{"compound": "monoclinic Sc(OH)₂Cl", "space_group": "P2₁/m, No. 11", "method": "r2SCAN+rVV10", "Bader volume averaged over Sc sites [Å3]": 8.7, "Bader volume averaged over O sites [Å3]": 12.4, "Bader volume averaged over H sites [Å3]": 2.0, "Bader volume averaged over Cl sites [Å3]": 24.7}
{"compound": "Sr2Pd6GaSn", "space_group": "C2/m", "method": "r2SCAN", "Bader volume averaged over Sr sites [Å3]": 19.9, "Bader volume averaged over Pd sites [Å3]": 23.2, "Bader volume averaged over Ga sites [Å3]": 16.0, "Bader volume averaged over Sn sites [Å3]": 22.7}
{"compound": "Zn2SnSiAs4", "space_group": "I-4", "method": "r2SCAN", "Bader volume averaged over Zn sites [Å3]": 16.0, "Bader volume averaged over Sn sites [Å3]": 24.2, "Bader volume averaged over Si sites [Å3]": 14.1, "Bader volume averaged over As sites [Å3]": 29.1}
{"compound": "tetragonal Sc₂Ru₅GeSi₂", "space_group": "P4/mbm, No. 127", "method": "r2SCAN", "Bader volume averaged over Sc sites [Å3]": 10.3, "Bader volume averaged over Ru sites [Å3]": 18.6, "Bader volume averaged over Ge sites [Å3]": 13.9, "Bader volume averaged over Si sites [Å3]": 9.8}
{"compound": "rhombohedral Tl₂MnSnCl₆", "space_group": "R3̄, No. 148", "method": "r2SCAN+U+rVV10", "Bader volume averaged over Tl sites [Å3]": 32.6, "Bader volume averaged over Mn sites [Å3]": 11.1, "Bader volume averaged over Sn sites [Å3]": 21.4, "Bader volume averaged over Cl sites [Å3]": 30.2}
{"compound": "tetragonal ZrNiAg", "space_group": "P4/nmm, No. 129", "method": "r2SCAN", "Bader volume averaged over Zr sites [Å3]": 14.0, "Bader volume averaged over Ni sites [Å3]": 16.1, "Bader volume averaged over Ag sites [Å3]": 19.6}
{"compound": "cubic TlHg₂UF₆", "space_group": "Fm3̄m, No. 225", "method": "r2SCAN+U", "Bader volume averaged over Tl sites [Å3]": 31.9, "Bader volume averaged over Hg sites [Å3]": 44.2, "Bader volume averaged over U sites [Å3]": 15.3, "Bader volume averaged over F sites [Å3]": 17.0}
{"compound": "tetragonal Fr₂HgF₄", "space_group": "I4/mmm, No. 139", "method": "r2SCAN", "Bader volume averaged over Fr sites [Å3]": 39.9, "Bader volume averaged over Hg sites [Å3]": 17.5, "Bader volume averaged over F sites [Å3]": 16.0}
{"compound": "Y3MgZn", "space_group": "Cmcm", "method": "r2SCAN", "Bader volume averaged over Y sites [Å3]": 23.8, "Bader volume averaged over Mg sites [Å3]": 26.4, "Bader volume averaged over Zn sites [Å3]": 34.6}
{"compound": "tetragonal Sc₅PdCu₄", "space_group": "P4/mmm, No. 123", "method": "r2SCAN", "Bader volume averaged over Sc sites [Å3]": 11.4, "Bader volume averaged over Pd sites [Å3]": 24.9, "Bader volume averaged over Cu sites [Å3]": 22.3}
{"compound": "monoclinic Pd(NO₃)₂·2H₂O", "space_group": "P2₁/c, No. 14", "method": "r2SCAN+rVV10", "Bader volume averaged over Pd sites [Å3]": 16.4, "Bader volume averaged over N sites [Å3]": 5.1, "Bader volume averaged over H sites [Å3]": 1.6, "Bader volume averaged over O sites [Å3]": 14.1}
{"compound": "orthorhombic Ta₂Nb₅Cr", "space_group": "Pbam, No. 55", "method": "r2SCAN", "Bader volume averaged over Ta sites [Å3]": 19.1, "Bader volume averaged over Nb sites [Å3]": 17.4, "Bader volume averaged over Cr sites [Å3]": 15.6}
{"compound": "monoclinic Ca₃Ag₂Si₄", "space_group": "C2/m, No. 12", "method": "r2SCAN", "Bader volume averaged over Ca sites [Å3]": 14.4, "Bader volume averaged over Ag sites [Å3]": 26.1, "Bader volume averaged over Si sites [Å3]": 25.4}
{"compound": "Zr9Ni11", "space_group": "I4/m", "method": "r2SCAN", "Bader volume averaged over Zr sites [Å3]": 14.0, "Bader volume averaged over Ni sites [Å3]": 17.4}
{"compound": "orthorhombic Ca₂Au₆In₃", "space_group": "Cmmm, No. 65", "method": "r2SCAN", "Bader volume averaged over Ca sites [Å3]": 13.2, "Bader volume averaged over Au sites [Å3]": 26.2, "Bader volume averaged over In sites [Å3]": 21.7}
{"compound": "orthorhombic ScZr₃Ru₄", "space_group": "Pmmm, No. 47", "method": "r2SCAN", "Bader volume averaged over Sc sites [Å3]": 10.1, "Bader volume averaged over Zr sites [Å3]": 13.0, "Bader volume averaged over Ru sites [Å3]": 21.9}
{"compound": "hexagonal Fe₂BP₃O₁₂", "space_group": "P6₃/m, No. 176", "method": "r2SCAN+U", "Bader volume averaged over Fe sites [Å3]": 7.6, "Bader volume averaged over B sites [Å3]": 1.6, "Bader volume averaged over P sites [Å3]": 2.7, "Bader volume averaged over O sites [Å3]": 15.2}
{"compound": "tetragonal Ca₅Ag₄Au", "space_group": "P4/mmm, No. 123", "method": "r2SCAN", "Bader volume averaged over Ca sites [Å3]": 14.8, "Bader volume averaged over Ag sites [Å3]": 34.5, "Bader volume averaged over Au sites [Å3]": 34.8}
{"compound": "tetragonal Rb₄Mg₃Br₁₀", "space_group": "I4/mmm, No. 139", "method": "r2SCAN+rVV10", "Bader volume averaged over Rb sites [Å3]": 29.0, "Bader volume averaged over Mg sites [Å3]": 5.8, "Bader volume averaged over Br sites [Å3]": 38.9}
{"compound": "La3Tl", "space_group": "Pm-3m", "method": "r2SCAN", "Bader volume averaged over La sites [Å3]": 29.8, "Bader volume averaged over Tl sites [Å3]": 41.4}
{"compound": "C8H3ClN4S4", "space_group": "P21/c", "method": "r2SCAN+rVV10", "Bader volume averaged over C sites [Å3]": 9.5, "Bader volume averaged over H sites [Å3]": 4.7, "Bader volume averaged over N sites [Å3]": 13.3, "Bader volume averaged over S sites [Å3]": 24.5, "Bader volume averaged over Cl sites [Å3]": 28.8}
{"compound": "monoclinic MgSn₂Br₆", "space_group": "C2/m, No. 12", "method": "r2SCAN+rVV10", "Bader volume averaged over Mg sites [Å3]": 6.1, "Bader volume averaged over Sn sites [Å3]": 23.5, "Bader volume averaged over Br sites [Å3]": 35.2}
{"compound": "monoclinic La₂NiGe₂", "space_group": "C2/m, No. 12", "method": "r2SCAN", "Bader volume averaged over La sites [Å3]": 23.5, "Bader volume averaged over Ni sites [Å3]": 18.5, "Bader volume averaged over Ge sites [Å3]": 25.7}
{"compound": "Ba3Zr2O7", "space_group": "I4/mmm", "method": "r2SCAN", "Bader volume averaged over Ba sites [Å3]": 23.7, "Bader volume averaged over Zr sites [Å3]": 9.8, "Bader volume averaged over O sites [Å3]": 14.6}
{"compound": "monoclinic Mg₂RhSi₂", "space_group": "C2/m, No. 12", "method": "r2SCAN", "Bader volume averaged over Mg sites [Å3]": 6.3, "Bader volume averaged over Rh sites [Å3]": 24.5, "Bader volume averaged over Si sites [Å3]": 23.2}
{"compound": "orthorhombic C₈H₇ClO", "space_group": "P2₁2₁2₁, No. 19", "method": "r2SCAN+rVV10", "Bader volume averaged over C sites [Å3]": 10.1, "Bader volume averaged over H sites [Å3]": 6.1, "Bader volume averaged over O sites [Å3]": 18.1, "Bader volume averaged over Cl sites [Å3]": 30.4}
{"compound": "monoclinic MnPdAu", "space_group": "Cm, No. 8", "method": "r2SCAN", "Bader volume averaged over Mn sites [Å3]": 11.1, "Bader volume averaged over Pd sites [Å3]": 16.9, "Bader volume averaged over Au sites [Å3]": 19.3}
{"compound": "hexagonal TbPtIn", "space_group": "P6̄2m, No. 189", "method": "r2SCAN", "Bader volume averaged over Tb sites [Å3]": 17.0, "Bader volume averaged over Pt sites [Å3]": 27.1, "Bader volume averaged over In sites [Å3]": 21.1}
{"compound": "triclinic CsPaCl₁₄", "space_group": "P1, No. 1", "method": "r2SCAN+rVV10", "Bader volume averaged over Cs sites [Å3]": 40.3, "Bader volume averaged over Pa sites [Å3]": 17.6, "Bader volume averaged over Cl sites [Å3]": 29.6}
{"compound": "Sr2AgF6", "space_group": "Cmce", "method": "r2SCAN", "Bader volume averaged over Ag sites [Å3]": 16.5, "Bader volume averaged over Sr sites [Å3]": 16.3, "Bader volume averaged over F sites [Å3]": 15.2}
{"compound": "orthorhombic FeF₂", "space_group": "Pbcn, No. 60", "method": "r2SCAN+U", "Bader volume averaged over Fe sites [Å3]": 9.7, "Bader volume averaged over F sites [Å3]": 13.5}
{"compound": "rhombohedral Zr₃Fe₇Co₂", "space_group": "R3̄m, No. 166", "method": "r2SCAN", "Bader volume averaged over Zr sites [Å3]": 14.3, "Bader volume averaged over Fe sites [Å3]": 14.1, "Bader volume averaged over Co sites [Å3]": 14.0}